Simulation summary

1. diamond cubic silicon, interstitial fluorine atom, charge +1, C2 symmetry, atom: the defect's F, with 2 Si as neighbours: r2SCAN bond angle Si-F-Si 173 degrees